First-principles data

Formula & System & Functional & Remark & Distance from the Mn atom to its nearest neighbour, Te (charge +1) [Å] & Distance from the Mn atom to its nearest neighbour, Mo (charge -1) [Å] \\
\hline
α-MoTe2 & Mn interstitial & DD-RSH-CAM & this charge state isn't settled & 2.78 & 2.43 \\